According to r2SCAN, Nb5TaC6 in P-6 ((0001) in-plane biaxial strain of +2%) has a cell volume per atom of 12.5 Å³ per atom.
At the r2SCAN level, KRbS3 in Cmc2_1 shows a cell volume per atom of 28.8 Å³ per atom.